First-principles data

Compound  Space group  Case  Functional  Median mean free path of heat carriers [nm]  Median velocity of the phonons responsible for heat conduction [km/s]  Median lifetime of the phonons responsible for heat conduction [ps]
La2TiVO6  P21/c  at 300 K  r²SCAN+U  67  3.2  21
Ba4CeMn3O12  R-3m  at 300 K  r²SCAN+U  9.1  2.4  4.6
CoNi$_7$Si$_8$  P-1, #2  at 300 K  r2SCAN  44  4.1  9.9
Sr$_2$CrN$_3$  P-1, #2  at 300 K  r2SCAN  39  3.0  10